Computed values

* triclinic calcium indium nitride (Ca9In4N) (space group P-1), neutral N_i, 28-site supercell: HSE06 hybrid DFT density of states within about 0.4 eV of the Fermi energy 0.478 states/eV per atom
* Pt5Pd (space group P4/mmm), neutral Pt vacancy (site 3 of 3), 24-atom cell: DFT (PBEsol) density of states within about 0.4 eV of the Fermi energy 1.501 states/eV per atom
* 3R-niobium diselenide (space group R3m): r2SCAN meta-GGA density of states within about 0.4 eV of the Fermi energy 0.712 states/eV per atom
* Ca2Zn3In (space group Cm): r²SCAN+SOC density of states within about 0.4 eV of the Fermi energy 0.441 states/eV per atom
* hexagonal titanium platinum carbide (Ti3PtC2) (space group P6_3/mmc), neutral Vac_Ti (6-fold site), 48-site supercell: DFT (PBEsol) density of states within about 0.4 eV of the Fermi energy 0.541 states/eV per atom
* tetragonal iron copper sulfide (FeCu4S4) (space group I-42m), neutral Vac_Fe, 36-site supercell: DFT (PBEsol) density of states within about 0.4 eV of the Fermi energy 0.516 states/eV per atom, spin polarisation in the vicinity of the Fermi level 28.97 %, cell spin magnetic moment 9.691 μB, maximum local spin moment 2.728 μB
* hexagonal calcium cobalt arsenide (CaCo6As4) (space group P-6m2): mBEEF density of states within about 0.4 eV of the Fermi energy 0.654 states/eV per atom
* tetragonal Ca-Zn-In compound CaZnIn5 (space group P4/mmm), Hf_Ca, 1 of 4 replaced: optPBE-vdW density of states within about 0.4 eV of the Fermi energy 0.416 states/eV per atom
* rhombohedral Ti4NbCN4 (space group R-3m), neutral Vac_Ti (next to 6 N), 40-site supercell: r²SCAN+SOC density of states within about 0.4 eV of the Fermi energy 0.326 states/eV per atom
* rhombohedral Ta-Zn compound Ta6Zn7 (space group R-3m), Al_Zn (6-fold site), 3.57% Al doping: HSE06 hybrid DFT density of states within about 0.4 eV of the Fermi energy 0.356 states/eV per atom
* monoclinic titanium bismuth antimonide (Ti2BiSb) (space group P2_1): DFT (PBEsol) density of states within about 0.4 eV of the Fermi energy 0.650 states/eV per atom, mixing enthalpy with respect to P213 TiBi and P213 TiSb 8.018 meV per atom
* triclinic Pt-Cu compound Pt5Cu4 (space group P1), neutral Vac_Pt (site 5 of 5), 36-site supercell: r2SCAN meta-GGA density of states within about 0.4 eV of the Fermi energy 0.790 states/eV per atom
* tetragonal Ti-Ta-Nb-Co compound TiTaNb2Co8 (space group P-4m2): MS0 density of states within about 0.4 eV of the Fermi energy 0.860 states/eV per atom, spin polarisation in the vicinity of the Fermi level 35.87 %
* β-tungsten, Pb_W (12-fold site), 1 of 32 replaced: r²SCAN+SOC density of states within about 0.4 eV of the Fermi energy 0.489 states/eV per atom
* monoclinic ordered GeSSe0.5Te0.5 (space group Pm): rev-vdW-DF2 density of states within about 0.4 eV of the Fermi energy 0.356 states/eV per atom
* orthorhombic Sc4AsBi3 (space group Cmmm): v2-sregTM density of states within about 0.4 eV of the Fermi energy 0.236 states/eV per atom